Calculations on a (010)-oriented surface of orthorhombic CoGa2 intermetallic (space group Cmcm, #63) (12.6 Å thin film) with PBEsol yield a surface energy of 1.44 J/m².